Calculated properties

ωB97M-V//ωB97X-D3(BJ) predicts that gaseous AlBr3(SMe2) (name: tribromo(dimethyl sulfide)aluminium) has a S 3p share of the extra electron's orbital in the fragmented anion of 85 %, a Br 4p share of the extra electron's orbital in the fragmented anion of 7 %, a H 1s share of the extra electron's orbital in the fragmented anion of 5 % and a root-mean-square radius of the extra electron's orbital in the fragmented anion of 1.7 Å.
RPBE on rescaled r²SCAN geometries predicts that a free-standing 0.68 nm thick (110) film of MoSi2 (space group I4/mmm) (3 atomic layers, with 5.6 F atoms/nm² adsorbed in an ordered layer on the top face) (remark: this method missed its lab check on elements' work functions) has a work function (mean of the top and bottom faces) of 4.76 eV.
rev-vdW-DF2//r²SCAN+rVV10 gives the reaction SiHCl3(g) → SiHCl2* + Cl* (dissociative adsorption) at two neighbouring atoms of a step's edge (bare Si and bare Si) on otherwise hydrogen-covered silicon (001)-(2×1) surface with SB steps in the nonrebonded configuration (surface cell area 4.73 nm²) (remark: not checked against measurements) an adsorption energy before reaction (negative if bound) of -0.39 eV and a reaction energy (from the separated reactants to the product) of -2.39 eV.
CCSD(T)//ωB97X-D3(BJ) predicts that the gas-phase dissociative ionization e⁻ + AlMe2(NH3) → AlMe(NH3) + CH3⁺ + 2 e⁻ (remark: not checked against measurements) has a thermochemical threshold energy at 0 K of 12.08 eV.
RPBE gives P on Se's site next to interstitial H in 2H-WSe2 (space group P63/mmc) (2H polytype, at the measured lattice, charge 0, C3v symmetry) a bond length P-H (at the defect) of 1.415 Å.
ωB97M-V//ωB97X-D3(BJ) gives the gas-phase dissociative ionization e⁻ + H2 → H⁺ + H + 2 e⁻ (parent molecule: hydrogen) a thermochemical threshold energy at 0 K of 17.86 eV.
ωB97X-D3(BJ) gives TS(YCl₃ + Si₂H₆ → Y(SiH₃)Cl₂ + SiH₃Cl, gas-phase silylation) (singlet pathway) a Y-Cl distance (breaking bond) of 2.63 Å, a Y-Cl Mayer bond order (breaking bond) of 0.47, a Si-Si distance (breaking bond) of 2.72 Å, a Si-Si Mayer bond order (breaking bond) of 0.51, a Y-Si distance (forming bond) of 2.75 Å and a Y-Si Mayer bond order (forming bond) of 0.55.
transition-state theory on r²SCAN+rVV10 predicts that the reaction Si-O + H2O → Si-OH + H-O of one molecule with one Si-O bond in SiO₂ glass of ordinary density modelled by the bond-switching method (at a typical Si–O–Si linkage of 156°, breaking bond 1.6 Å, target Si bonded to 4 O, leaving O to 2 Si) (remark: not checked against measurements; the glass is a bond-switching model; no tunnelling or back reaction) has a log10 of the prefactor in s⁻¹ (including the zero-point term, 900 °C) of 11.8.
ωB97M-V/SMD//B3LYP-D4 gives Si-O bond breaking by H2O in the water-solvated Si(OSiH₃)(OH)₂-OSiH₃ cluster model of SiO₂ (associative pathway in pure water, 3 extra explicit H2O) (remark: this method missed its lab check; in ωB97M-V/SMD it lies below a neighboring minimum, so is no barrier from that side) a Gibbs energy of the first transition state relative to the separated reactants (Si-O forms, 25 °C) of 49.5 kJ/mol, a Gibbs energy of the second transition state relative to the separated reactants (2 H transfers, 25 °C) of 85.8 kJ/mol, a Gibbs energy of the third transition state relative to the separated reactants (H transfer, 25 °C) of 78.4 kJ/mol and a Gibbs energy of the fourth transition state relative to the separated reactants (Si-O breaks, 25 °C) of 76.5 kJ/mol.
HSE06 (partly with r²SCAN force constants) + T-matrix and Boltzmann transport predicts that Sn on C's site in 4H-SiC (space group P63mc) (4H polytype, hexagonal (h) C site, charge +1, 1 unpaired electron, no free-carrier scattering, 1e20 defects/cm³) (remark: the same calculation in r2SCAN missed its lab check on dopants that give free carriers; leaves out scattering by the defect's spin or reorientation; rough, as its electronic state depends on the k-points) has a mean phonon-defect scattering rate from the mass change alone (2 THz) of 1.3 ns⁻¹, a mean phonon-defect scattering rate from the mass change alone (3 THz) of 11 ns⁻¹, a mean phonon-defect scattering rate from the mass change alone (4 THz) of 77 ns⁻¹, a mean phonon-defect scattering rate from the mass change alone (6 THz) of 310 ns⁻¹, a mean phonon-defect scattering rate from the mass change alone (8 THz) of 79 ns⁻¹ and a mean phonon-defect scattering rate from the mass change alone (12 THz) of 75 ns⁻¹.
r²SCAN+rVV10//rev-vdW-DF2 gives the reaction Ru(hfac)2(CO)* → Ru(hfac)(CO)* + hfac* on Ru(0001) (hfac: hexafluoroacetylacetonate) (remark: this method puts whole depositions too far uphill) a reaction energy (each species adsorbed separately) of 0.18 eV.
CCSD(T)//ωB97X-D3(BJ) gives gaseous TeMe(NHMe) (name: methyl(methylamido)tellurium) (remark: not checked against measurements) a vertical ionization energy of 8.00 eV and an adiabatic ionization energy of 7.40 eV.